{"formula": "surface reaction PH(ads) → H(ads) + P(ads) on Rh(211)", "xc": "rev-vdW-DF2", "remark": "this method missed its lab check", "intrinsic activation energy of the surface step, from the adsorbed reactant [eV]": 0.18}
{"formula": "the reaction SiCl2* → SiCl* + Cl* on Mo(111)", "xc": "optB88-vdW//rev-vdW-DF2", "remark": "the same calculation in rev-vdW-DF2 missed its lab check; further bonds break past the saddle", "intrinsic activation energy of the surface step, from the adsorbed reactant [eV]": 0.07, "transition-state energy referenced to the vapour-phase reactant [eV]": -3.34}
{"formula": "reaction Ru(C2H5)Cp(CO)2* → Ru(cyclo[CCHCHCHCH])(C2H5)(CO)2* + H* on Ru(0001) precovered with 3.8 NH per nm²", "case": "surface cell area 1.59 nm²", "xc": "rev-vdW-DF2", "remark": "this method missed its lab check on clean surfaces' barriers; the barrier may be too high, as the path starts above the reactants' lowest state", "intrinsic activation energy of the surface step, from the adsorbed reactant [eV]": 0.47, "transition-state energy referenced to the vapour-phase reactant [eV]": -1.86, "ΔΔE_TS (covered − clean, each vs. gas phase) [eV]": 0.76}
{"formula": "bond scission in Mo(NH2)Cl4* to give MoCl4* and NH2* on a β-Mo2N(001) slab terminated by Mo and N atoms", "xc": "r2SCAN+rVV10//rev-vdW-DF2", "remark": "the same calculation in rev-vdW-DF2 missed its lab check; may include the slab's own magnetism", "intrinsic activation energy of the surface step, from the adsorbed reactant [eV]": 1.12}
{"formula": "Br atom transfer from adsorbed Al(C2H5)Br to the Al-terminated Al3Ti(110) surface, leaving Al(C2H5)*", "xc": "RPBE//rev-vdW-DF2", "intrinsic activation energy of the surface step, from the adsorbed reactant [eV]": 0.11}
{"formula": "surface reaction MoCl2(a) → MoCl(a) + Cl(a) on the Si termination of hexagonal MoSi2(10-11)", "xc": "RPBE//rev-vdW-DF2", "remark": "a bond is so stretched that an adsorbate may be little more than its pieces; the barrier may be too low, as DFT didn't follow the whole path; the barrier may be far too high, as the path may not begin at the reactant's lowest pose; the path may not begin at the reactant's pose", "intrinsic activation energy of the surface step, from the adsorbed reactant [eV]": 0.53}
{"formula": "reaction Ir(acac)(CO)2* → Ir(CH3C(O)CC(CH3)O)(CO)2* + H* on Ir(111) precovered with 7.4 Si per nm²", "case": "1.61 nm² cell, acac: acetylacetonate", "xc": "r2SCAN+rVV10//rev-vdW-DF2", "remark": "the same calculation in rev-vdW-DF2 missed its lab check on clean surfaces' barriers", "intrinsic activation energy of the surface step, from the adsorbed reactant [eV]": 1.33, "transition-state energy referenced to the vapour-phase reactant [eV]": -1.46, "ΔΔE_TS (covered − clean, each vs. gas phase) [eV]": 1.12}
{"formula": "SiH3Cl* → SiH2Cl* + H* on Si-terminated C54-TiSi2(111) (8.8 preadsorbed Si/nm²)", "case": "surface cell area 1.36 nm²", "xc": "RPBE//rev-vdW-DF2", "remark": "the reactant is unbound in this method, so this means little", "intrinsic activation energy of the surface step, from the adsorbed reactant [eV]": 1.09}
{"formula": "bond scission of adsorbed CH3CH that gives CH2CH* and H* on tungsten (110)", "xc": "RPBE//rev-vdW-DF2", "intrinsic activation energy of the surface step, from the adsorbed reactant [eV]": 0.21}
{"formula": "the reaction Ti(CH3CH(CH3)OH)(CH3CH(CH3)O)2N* → Ti(CH3CH(CH3)O)2N* + CH3CH(CH3)OH* on N/Ti-terminated TiN(100)", "xc": "rev-vdW-DF2", "remark": "this method missed its lab check", "intrinsic activation energy of the surface step, from the adsorbed reactant [eV]": 0.40}
{"formula": "surface reaction CoH* → Co* + H* on the Al/Co-terminated CoAl(110) surface", "xc": "r2SCAN+rVV10//rev-vdW-DF2", "remark": "the same calculation in rev-vdW-DF2 missed its lab check; the energy of spin polarization is rev-vdW-DF2's; the slab's lower magnetic state isn't used", "intrinsic activation energy of the surface step, from the adsorbed reactant [eV]": 0.04}
{"formula": "formation of cyclo[CH2CH2CHCHCH]* and H* from cyclo[CH2CH2CH2CHCH]* on the CoSi2(110) facet with Co/Si termination", "xc": "rev-vdW-DF2", "remark": "this method missed its lab check", "intrinsic activation energy of the surface step, from the adsorbed reactant [eV]": 0.83, "transition-state energy referenced to the vapour-phase reactant [eV]": -0.55}